Calculated properties

formula	symmetry	system	method	remark	result
TaRuCoPt intermetallic	Pmmm	-	r2SCAN	-	density of states within about 0.4 eV of the Fermi energy 0.644 states/eV per atom
lanthanum nickel oxide (LaNiO₃)	Imma	Mg replacing Ni, 1 of 8 replaced	PBEsol	-	density of states within about 0.4 eV of the Fermi energy 0.311 states/eV per atom; spin polarization near the Fermi level -5.93 %; maximum spin magnetic moment on a single atom 0.175 μ_B
PtCu₃ intermetallic	Pm3̄m	Cr replacing Pt, 1 of 8 replaced	PBEsol	doubtful: the average over energy may be far from the value at the Fermi level itself, and can even change the other way	density of states within about 0.4 eV of the Fermi energy 0.480 states/eV per atom
V₄CP₂N	P3̄m1	O replacing N, 1 of 4 replaced	r2SCAN	-	density of states within about 0.4 eV of the Fermi energy 0.593 states/eV per atom
TaTiMoPt	I4/mmm	-	r2SCAN+SOC	-	density of states within about 0.4 eV of the Fermi energy 0.665 states/eV per atom
niobium gallium carbide (Nb₁₀Ga₆C)	P3̄1m	Ti replacing Nb (site 1 of 3), 1 of 30 replaced	HSE06	-	density of states within about 0.4 eV of the Fermi energy 0.457 states/eV per atom
TiHf₂Se₂Te₄	-	two-dimensional (2D) nanosheet	r2SCAN	doubtful	density of states within about 0.4 eV of the Fermi energy 0.231 states/eV per atom
SrCo₂Al₉ intermetallic	P6/mmm	-	r2SCAN	-	density of states within about 0.4 eV of the Fermi energy 0.173 states/eV per atom
tantalum vanadium carbide (Ta₄V₂C₃)	P3m1	Mn replacing Ta (site 3 of 4), 1 of 16 replaced	HISS	-	density of states within about 0.4 eV of the Fermi energy 0.254 states/eV per atom; spin polarization near the Fermi level 13.03 %; maximum spin magnetic moment on a single atom 3.638 μ_B
ScBaP₂O₈	P3̄m1	Sb replacing P, 1 of 6 replaced	HSE06	-	density of states within about 0.4 eV of the Fermi energy 0.574 states/eV per atom
HfCoSn intermetallic	P6̄2c	-	WC	-	density of states within about 0.4 eV of the Fermi energy 0.456 states/eV per atom
fluorite-type Al₂Pt	Fm3̄m	Sb replacing Al, 1 of 16 replaced	r2SCAN+SOC	-	density of states within about 0.4 eV of the Fermi energy 0.368 states/eV per atom